DFT results

## bixbyite diindium trioxide, oxygen interstitial, ground-state structure at each charge state q
DD-r2SCAN results
remark: not checked against measurements
relaxation volume (charge state +2, electron reservoir at the VBM): 10.8 Å^3
relaxation volume (charge state +2, electron reservoir at the CBM): 22.2 Å^3
(dE_f/dε_∥)_min over orientations, (001) biaxial strain, tension positive, q = +2, EF = E_VBM: -203 meV/%
upper bound over defect orientations of the formation energy change per unit tensile biaxial strain in the (001) plane, charge +2, Fermi level at VBM: -46 meV/%
rate of change of the formation energy with uniaxial-stress tensile strain along [110], q = +2, Fermi energy at the valence band edge, lowest value over orientations: -82 meV/%
upper limit over orientations of the formation energy vs. tensile strain slope, uniaxial stress along [110], charge +2, Fermi energy at the valence band edge: 10 meV/%

## monoclinic zirconium(IV) oxide (P21/c, #14), argon interstitial, lowest-energy structure on the migration pathway
DFT-r2SCAN results
remark: not checked against measurements
relaxation volume of the defect with charge 0: 13.8 Å^3